When trigonal NaMgAgF6 (P312, No. 149) is calculated with DFT (LDA), the cell volume per atom is 12.2 Å³ per atom.

We ran DFT (LDA) on cubic MgLaYAl (F-43m, No. 216) and found that its elastic stiffness coefficient c44 is 53.81 GPa, its ν (Hill average) is 0.249, its polycrystalline longitudinal sound velocity is 4.587 km s⁻¹, its transverse elastic wave velocity in the polycrystal is 2.651 km s⁻¹ and its elastic-constant Debye temperature TD is 299.1 K.

We ran DFT-r2SCAN on tetragonal CsCuCl2 (P4/nmm, No. 129) and found that its cell volume per atom is 27.6 Å³ per atom.

When monoclinic CaSF (C2/m, No. 12) is calculated with WC (remark: doubtful), the hole eff. mass (directional harmonic avg.) is 1.084 m_e.

When CaGa2SiN4 (I-42m) is calculated with SevenNet-0 (machine-learned potential), the cell volume per atom is 12.1 Å³ per atom.

We ran MACE-MPA-0 (machine-learned potential) on rhombohedral ordered Ge1.5Si1.5C (R3m, No. 160) and found that its E_f is 0.40 eV per atom.

We ran PET-OMat-S (machine-learned potential) on cubic Mo3Rh (Fm-3m, No. 225) and found that its E_f is 0.20 eV per atom.

When wurtzite ZnSe (P63mc) is calculated with PBE0, the computed band-gap energy is 2.99 eV. Experiment gives it a band gap of 2.8 eV (wurtzite, 0 K, direct).

When Sr2SeI2 (P-3m1) is calculated with optB88-vdW, the hole eff. mass (directional harmonic avg.) is 0.662 m_e, the G_VRH is 10.52 GPa, the aggregate Young's modulus Y (VRH) is 26.69 GPa, the elastic stiffness coefficient c11 is 42.51 GPa and the elastic stiffness coefficient c12 is 12.53 GPa.

When monoclinic YAgS2 (P2/m, No. 10) is calculated with DFT-PBEsol, the cell volume per atom is 22.3 Å³ per atom.

When hexagonal Zr6PtSi2 (P-62m, No. 189) is calculated with DFT-HSE06, the electronic DOS in a window of about ±0.2 eV centered on the Fermi energy is 0.721 states/eV per atom.

We ran DFT-PBEsol on SrNa2SiTe4 (I-42m) (remark: doubtful) and found that its mean clamped-ion dielectric constant is 6.389 and its direction-averaged n(0) is 2.528.

We ran DFT (LDA) on tetragonal YZrIr2Al (I-4m2, No. 119) and found that its cell volume per atom is 19.0 Å³ per atom.

When Sc6Ni2PdZn3 (Cmmm) is calculated with LDA (VWN), the electronic DOS in a window of about ±0.4 eV centered on the Fermi energy is 0.742 states/eV per atom.

When monoclinic Mg2BN2Cl (C2/c, No. 15) is calculated with optB88-vdW, the E_f is -1.57 eV per atom.

When CaPtO3 (Cmcm) is calculated with DFT-PBEsol, the G_VRH is 75.27 GPa, the aggregate Young's modulus Y (VRH) is 196.2 GPa, the ν (Hill average) is 0.303, the polycrystalline longitudinal sound velocity is 5.667 km s⁻¹ and the transverse elastic wave velocity in the polycrystal is 3.011 km s⁻¹.